Computed values

## clean Al(110) + 8.9 F/nm², recoil ejection of AlF from the surface, kick along the outward normal to the group AlF as a whole, which has 4 Al-F and 1 Al-Al bonds to the surface and whose Al lies 1.43 Å below the highest atom, 0.90 nm² cell at 0 K, one trajectory after a recoil of 11.63 eV
r2SCAN molecular dynamics results
rise of the AlF (at 7.77 fs): 0.53 Å
rise of the AlF (at 15.92 fs): 1.02 Å
rise of the AlF (at 26.68 fs): 1.57 Å
rise of the AlF (at 37.68 fs): 2.06 Å
rise of the AlF (at 50.56 fs): 2.55 Å
rise of the AlF (at 65.28 fs): 3.03 Å